DFT results

rutile CrO2 (P4_2/mnm, no. 136), (100)-oriented surface, 4.4 Å slab by vdW-DF-cx → magnetic moment per atom 0.7 μ_B/atom
hexagonal TaB2, vanadium on the tantalum site, 1 of 8 replaced by PBEsol+DMFT → max. long-lived d moment (PM state) 0.315 μ_B, largest instantaneous d-electron local moment 1.857 μ_B
Sc2CuGa3 (P3m1, no. 156), (11-20)-oriented surface, 8.4 Å slab by DFT-r2SCAN → computed Eg 0.0 eV
Heusler FeCo2Ge (Fm-3m) by r2SCAN+rVV10 → density of states N(E) averaged over approximately EF ± 0.4 eV 0.237 states/eV per atom, degree of spin polarisation around EF 26.13 %, largest local spin magnetic moment μ_spin 3.142 μ_B
Ca3SnSe4 (P4/mmm, no. 123) by DFT-HSE06 → volume 27 Å³ per atom
Cs2Sb2Al2O7 (P-3m1, no. 164), barium on the cesium site (Ba_Cs), 1 of 6 replaced by r2SCAN+rVV10 (remark: doubtful: the moment doesn't fit the electron count, so bands are partly filled on this k-mesh) → total spin moment ms of the cell 0.565 μ_B, largest local spin magnetic moment μ_spin 0.010 μ_B
Pd2P (Fm-3m, no. 225) by PBEsol+DMFT → max. long-lived d moment (PM state) 0.032 μ_B, largest instantaneous d-electron local moment 0.801 μ_B, quasiparticle mass enhancement 1.043
Nb4Cu3 (Cmmm, no. 65), tantalum on the niobium site (Ta_Nb) (15-fold site), 1 of 16 replaced by DFT-r2SCAN → ΔE_sub 0.0 eV
ordered Ga0.2Al0.8N (Immm, no. 71) by DFT-PBEsol → harmonic average of the effective mass of holes over crystal directions 0.670 m_e
γ-TeO2, (100)-oriented surface, 10.7 Å slab by DFT (LDA) → CBM depth below vacuum 4.2 eV
HfCo2Ga5 (I4/mmm, no. 139), (100)-oriented surface, 7.8 Å slab by DFT-r2SCAN → density of states N(E) averaged over approximately EF ± 0.2 eV 0.427 states/eV per atom, degree of spin polarisation around EF -7.43 %, largest local spin magnetic moment μ_spin 1.569 μ_B
GdGa2 (P6/mmm, no. 191), (10-11)-oriented surface, 10.8 Å slab by HSEsol (remark: doubtful: it includes the strain energy of another functional's geometry) → E_surf 1.2 J/m2
Sr4PtAg (P4/mmm, no. 123), mercury on the silver site (Hg_Ag), 1 of 4 replaced by HISS → density of states N(E) averaged over approximately EF ± 0.4 eV 0.557 states/eV per atom
D022 NbPd3 (I4/mmm), Al substituting for Nb, 1 in 9 by DFT-HSE06 → density of states N(E) averaged over approximately EF ± 0.4 eV 0.334 states/eV per atom
Ti2Nb3N5 (C2/m, no. 12), (001)-oriented surface, 19.4 Å slab by r2SCAN-L → computed Eg 0.0 eV
Pd3CuGa2 (P4/mmm, no. 123), (110)-oriented surface, 6.6 Å slab by DFT (LDA) → WF 5.0 eV
Sr3GeO (Pnma), (100) surface, 7.1 Å film by HISS+SOC → CBM depth below vacuum 1.6 eV
CaCrF5 (C2/c, no. 15), indium on the calcium site (In_Ca), 1 of 4 replaced by DFT-r2SCAN → a-axis lattice constant 8.933 angstrom, lattice constant b 6.407 angstrom, c-axis lattice parameter 7.605 angstrom, average of the 7 shortest interatomic distances from the doping site 2.171 angstrom, relative variation of the volume per atom -0.251 %
CuV2O6 (P-1, no. 2) by WC (remark: doubtful: it includes the strain energy of another functional's geometry) → enthalpy of formation -2.0 eV atom⁻¹
WIrRhAl (I4/mmm, no. 139) by MS-PBEl → enthalpy of formation -0.7 eV atom⁻¹
BaIrNiCu (R3m), (11-20) surface, 4.2 Å film by rMS-RPBEl → WF 3.7 eV
Ni2InGa2, (10-10) slab, ~11 Å thick, indexed on the ordered crystal's axes, outermost Ga replaced by Zn by MVS → density of states N(E) averaged over approximately EF ± 0.2 eV 0.452 states/eV per atom
Li2AgTlCl6 (R3), Ge substituting for Tl, 1 in 4 by DFT-PBEsol → total spin moment ms of the cell 0.927 μ_B, largest local spin magnetic moment μ_spin 0.209 μ_B
InGa5AsSb5 (P3m1, no. 156), neutral vacancy on the antimony sublattice (V_Sb) (site 5 of 5), supercell size: 36 atoms by DFT-PBEsol (remark: doubtful: the moment doesn't fit the electron count, so bands are partly filled on this k-mesh) → total spin moment ms of the cell 0.554 μ_B, largest local spin magnetic moment μ_spin 0.054 μ_B